compound, case, functional, remark, energy of the +2/+1 transition level relative to the valence-band edge of GaAs [eV]
O vacancy near the Al₂O₃/Ga-terminated GaAs(001) interface, "1.3 Å into the amorphous Al2O3 from interface 2, the lower cation-terminated (001) face of GaAs against Al2O3, at a site bonded to 2 Al + 1 Ga", HISS, one site in one model; not converged with the cell's size; a lower structure may be missing; the same calculation in HSE06 missed its lab check, 0.85